Task: estimate the HSE06, as a correction to r²SCAN+rVV10 result for a (011̄2) slab of MnO₃Zn [#148].
Answer: ionisation energy by HSE06 7.47 eV and electron affinity by HSE06 4.09 eV

Q: What does r²SCAN+rVV10 give for the (001) surface of Cd3Bi4As2 [P-1]?
A: The surface energy is 0.46 J/m².

Q: What does r²SCAN+rVV10 give for Ba₃Bi₂MgO₉ [#194]?
A: The density is 7.32 g/cm³, the energy above competing phases is 37 meV/atom and the cohesive energy is 4.84 eV/atom.

Q: What does derived from HSE06, and from the study of self-trapping (r²SCAN, with the carrier's self-interaction removed), with any spin-orbit correction give for Na2SO3 [P-3]?
A: The calculated band gap, with any spin-orbit shift, less the depth of the self-trapped electron's level is 2.30 eV.